First-principles data

- gaseous Ti(C5H4SiMe3)(C7H7) (C5H4SiMe3 has SMILES C[Si](C)(C)c1cc[cH-]c1, C7H7 has SMILES C1=CC=C[CH-]C=C1), from the crystal with space group P21/c, 4 formula units per primitive cell, hypothetical packing copied from the Zr analogue: r²SCAN on geometries relaxed in each spin energy of the S = 1 state relative to the S = 0 state 102 kJ/mol
- gaseous Ti(C9H13)(C5H5)Cl2 (C9H13 has SMILES CCCCc1ccc[cH-]1), from the crystal with space group Pna21, 4 formula units per primitive cell, hypothetical packing copied from the Zr analogue: r²SCAN on an unrelaxed geometry taken from a crystal energy of the S = 1 state relative to the S = 0 state 196 kJ/mol